First-principles data

NbCoAl in Amm2; r²SCAN; density of states within about 0.4 eV of the Fermi energy 0.864 states/eV per atom
Ta2MoS8 in Cmmm; PBEsol; density of states within about 0.4 eV of the Fermi energy 0.531 states/eV per atom
Fe3Pt4Ni5 in Pmmm, under uniaxial strain of -1.2% in the [001] direction; r²SCAN; density of states within about 0.4 eV of the Fermi energy 0.625 states/eV per atom; electron spin polarization in an energy window around EF -52.46 %; largest atomic spin magnetic moment 3.355 μ_B
Nb2WVO8 in Cmm2, -4.5% biaxial strain in the (001) plane, other dimensions held; r²SCAN; density of states within about 0.4 eV of the Fermi energy 0.279 states/eV per atom; electron spin polarization in an energy window around EF 32.27 %; largest atomic spin magnetic moment 1.893 μ_B; mean biaxial stress (tension positive) -32.77 GPa
GaB5N4As2 in P3m1; rev-vdW-DF2 (remark: doubtful); density of states within about 0.4 eV of the Fermi energy 0.106 states/eV per atom
Nb6CP5 in P2/m, under 3 GPa; PBEsol; density of states within about 0.4 eV of the Fermi energy 0.568 states/eV per atom
Pb3PSb in P2, ordered variant in Pmm2; PBEsol; density of states within about 0.4 eV of the Fermi energy 0.366 states/eV per atom
Co9S8 in Fm-3m, -0.75% biaxial strain in the (110) plane; LDA; density of states within about 0.4 eV of the Fermi energy 0.403 states/eV per atom